DFT results

Crystal  Symmetry  System  Method  Remark  Result
the reaction SiH2N(CH3)2* → SiHN(CH3)2* + H* on W(110)  -  -  r²SCAN+rVV10//rev-vdW-DF2  the same calculation in rev-vdW-DF2 missed its lab check  activation barrier from the adsorbed reactant 0.08 eV
the third intermediate in the aqueous cleavage of the Si-O bond of SiF3-OSi(OH)3 (a cluster model of SiO2) by HF with HCl  -  3 further explicit waters, etchant at 1 mol/L, its parts already together, associative path; at this point: adduct  B3LYP-D4/C-PCM  -  Si-O distance (bond to the leaving group) 2.010 Å
otherwise hydrogen-covered silicon (001)-(2×1) surface  -  reaction SiH3CH3(g) → SiH3* + CH3* (dissociative adsorption) at the two atoms of one dimer (bare Ge and bare Ge), in-plane supercell area 2.36 nm²  transition-state theory on ωB97M-V//r²SCAN+rVV10  r2SCAN+rVV10 missed its lab check on barriers  log10 of the rate of crossing the barrier in s⁻¹ (from the gas at 1 Torr, per free site, 400 °C) -6.0; log10 of the rate of crossing the barrier in s⁻¹ (from the gas at 1 Torr, per free site, 600 °C) -4.1; log10 of the rate of crossing the barrier in s⁻¹ (from the gas at 1 Torr, per free site, 800 °C) -2.9; log10 of the rate of crossing the barrier in s⁻¹ (from the gas at 1 Torr, per free site, 1000 °C) -2.0; log10 of the rate constant of crossing the barrier in s⁻¹ (from the adsorbed state, 400 °C) 0.8; log10 of the rate constant of crossing the barrier in s⁻¹ (from the adsorbed state, 600 °C) 3.4
interstitial F at the coincidence interface of Al-terminated θ-CuAl2(001) with O-terminated α-quartz SiO2(0001)  -  one solute atom per 1.08 nm², matched at 3:5 surface cells, rotated by 15°, SiO2 strained by 3.5% and -0.4%  DFT-PBEsol  the same calculation in r2SCAN missed its lab check; an idealized interface, with no sites tried inside the SiO2; the partner has distorted; the conductor would break within itself first; the fracture surfaces are metastable; the bare oxygen-rich face may have a lower form  Rice-Wang change in the work of separation per solute atom (negative if embrittling) (solute on the CuAl2 fracture surface) 0.33 eV
scission of chemisorbed CH3OH into adsorbed CH2OH and adsorbed H on CsCl-type RuSi(110) with Ru/Si termination  -  -  harmonic transition-state theory on rev-vdW-DF2  this method missed its lab check on barriers  log10 of the forward rate constant in s⁻¹ (200 °C) 2.2; log10 of the forward rate constant in s⁻¹ (300 °C) 4.0; log10 of the forward rate constant in s⁻¹ (400 °C) 5.3; log10 of the backward rate constant in s⁻¹ (300 °C, per site at unit coverages) 8.1; log10 of the reaction probability per collision from the gas (300 °C) -7.4
gas-phase dissociative ionization e⁻ + Ga(C5Me5)Me2 → Ga(C5Me5)Me⁺ + CH3 + 2 e⁻  -  -  ωB97M-V//ωB97X-D3(BJ)  not checked against measurements  thermochemical threshold energy at 0 K 7.86 eV
aqueous conversion of [Cu(H2PO2)(H2O)5]⁺ (octahedral, doublet, ligand bound by 1 O) to [Cu(H2PO2)(H2O)3]⁺ (square planar, doublet, ligand bound by 1 O)  -  balanced by liquid water; ligand, in any protonation state: hypophosphite  r²SCAN-D4/SMD//B3LYP-D4 with no outer waters  not checked against measurements  standard Gibbs energy change at 25 °C 16.4 kJ/mol
the reaction RhCl(CO)* → RhCl* + CO* on Al/Rh-terminated RhAl(110)  -  -  harmonic transition-state theory on rev-vdW-DF2  this method missed its lab check on barriers  log10 of the forward rate constant in s⁻¹ (200 °C) 3.8; log10 of the forward rate constant in s⁻¹ (300 °C) 5.4; log10 of the forward rate constant in s⁻¹ (400 °C) 6.5; log10 of the backward rate constant in s⁻¹ (300 °C, per site at unit coverages) 9.9
amorphous phase of In-Ga-Zn-O with 5:1:3 cation stoichiometry  -  O atom (bonded to 2 In and 2 Zn; 3.77 Å from the defect) at interstitial H (charge -1; as H on metal; nearest metals Zn at 1.7 Å, In at 2.0 Å, In at 3.0 Å, Zn at 3.1 Å and In at 3.5 Å)  HSE06 on r²SCAN geometries  such values missed their lab check; a learned potential made the glass; usually not the lowest form at this charge  quadrupole coupling C_Q of ¹⁷O 2.15 MHz
OH-terminated amorphous HfO2 (6.7 OH nm⁻²)  -  reaction O-H* + HfI4 → O-HfI3* + HI at a full inhibitor layer of acetylacetone (enol) (bound by Hacac + OH* → C5H7O2* + H2O; 3.3 per nm²), less one molecule per cell,, lateral cell area 1.19 nm², under 10 Pa of gas  transition-state theory on ωB97M-V//r²SCAN+rVV10  not checked against measurements; one patch of a glass that a learned potential made; the separated products may be too high; with estimated vibrations  Arrhenius activation energy of desorption of the gaseous product (250 °C) 0.33 eV; log10 of the rate constant of desorption of the gaseous product in s⁻¹ (250 °C) 12.3
HfO2:Sr (Pca2₁, 3.12% cation-site substitution, 1.56% of O sites vacant for charge balance)  -  in-plane cell vectors of the polar phase's (001) plane scaled by -1% biaxial strain, own orientation of lowest energy, one special quasi-random Hf31SrO63 cell  DFT-PBEsol  not checked against measurements  energy relative to the polar Pca21 film 0.0 meV per formula unit
GaAs  F-43m  Cu on Ga's site at the Ga core of the 90° Shockley partial, Burgers vector 1/6⟨112⟩, line along ⟨110⟩, glide plane (111), core structure: glide set, with the double-period reconstruction, one defect per 16.0 Å of line  DFT-r2SCAN  not checked against measurements  transition level above the bulk valence band (+2/0, at the core) 0.33 eV; transition level above the bulk valence band (+1/0, in the bulk) 0.01 eV; transition level above the bulk valence band (0/-1, in the bulk) 0.12 eV; transition level above the bulk valence band (-1/-2, in the bulk) 0.40 eV
Rh  Fm-3m  Mo migration by the vacancy mechanism, on Rh's site, paired with a vacancy of Rh  DFT-r2SCAN  -  Bader charge of Mo (in the lowest state) 1.08 e; magnetic moment of Mo (in the lowest state) 0.0 μB; relaxation volume (in the lowest state) -3.5 Å³; shortest Mo-Rh distance (in the lowest state) 2.62 Å
surface reaction cyclo[C(CH(CH3)2)CH2CH2C(CH3)CHCH](a) → cyclo[C(CH(CH3)2)CHCH2C(CH3)CHCH](a) + H(a) on the Ru(0001) facet  -  -  rev-vdW-DF2  this method missed its lab check  activation barrier from the adsorbed reactant 0.36 eV; energy of the transition state relative to the gas-phase reactant -2.12 eV
free pair of neutral beryllium and calcium atoms  -  lowest electronic state found, head-on collision, vs. center-of-mass energy  scalar-relativistic Hartree-Fock  not checked against measurements  distance of closest approach (at 1 eV) 2.341 Å; distance of closest approach (at 3 eV) 1.902 Å; distance of closest approach (at 10 eV) 1.337 Å; distance of closest approach (at 30 eV) 1.002 Å; distance of closest approach (at 100 eV) 0.710 Å; distance of closest approach (at 300 eV) 0.4627 Å
hydroxylated wurtzite ZnO(0001) (5.6 bridging OH/nm²)  -  O atom (in C2H5O; bonded to C, and to Zn of the surface; accepting 2 H bonds from O) of reacted EtOH (split into C2H5O (on Zn) and H (on O)), adsorption density 0.92 nm⁻²  r²SCAN on r²SCAN+rVV10 geometries  the slab has an unscreened polarization field; other products may be lower  Bader charge of O (ground state) -1.23 e; Bader charge of O (with the core hole, counting its charge) -0.73 e; adsorbate's gain of Bader electrons with the core hole (which overstates the charge transfer) 0.27